Simulation summary

Formula; Functional; Remark; log10 of an upper bound on the high-pressure rate constant in s⁻¹ at 200 °C; log10 of an upper bound on the high-pressure rate constant in s⁻¹ at 300 °C; log10 of an upper bound on the high-pressure rate constant in s⁻¹ at 400 °C
gas-phase reaction SiMe3(OiPr) → SiMe2(OiPr) + Me; a collision-limit estimate on PBE0-D3(BJ); not checked against measurements; -22.6; -15.4; -10.3
gas-phase reaction NbF4(SH) → NbF4 + SH; a collision-limit estimate on ωB97M-V//PBE0-D3(BJ); not checked against measurements; -11.0; -6.0; -2.5
gas-phase reaction Ca(OEt)2 → Ca(OEt) + OEt; a collision-limit estimate on r2SCAN-D4//PBE0-D3(BJ); not checked against measurements; -23.6; -16.2; -11.1
the gas-phase reaction Sn(OMe)2 → Sn(OMe) + OMe; a collision-limit estimate on ωB97M(2)//PBE0-D3(BJ); not checked against measurements; -19.9; -13.2; -8.5